DFT results

DFT-r2SCAN run on W [Im-3m], ordered alloy with Ta on 1 of 16 W sites, neutral W15Ta cell of symmetry Pm-3m, in tension along [100], other stresses relaxed finished: distance between the W-W neighbours that the load stretches most (at 0% tensile strain) = 3.189 Å, distance between the W-W neighbours that the load stretches most (at 1% tensile strain) = 3.222 Å, distance between the W-W neighbours that the load stretches most (at 2.5% tensile strain) = 3.271 Å, distance between the W-W neighbours that the load stretches most (at 5% tensile strain) = 3.354 Å, distance between the W-W neighbours that the load stretches most (at 7.5% tensile strain) = 3.437 Å, distance between the W-W neighbours that the load stretches most (at 10% tensile strain) = 3.522 Å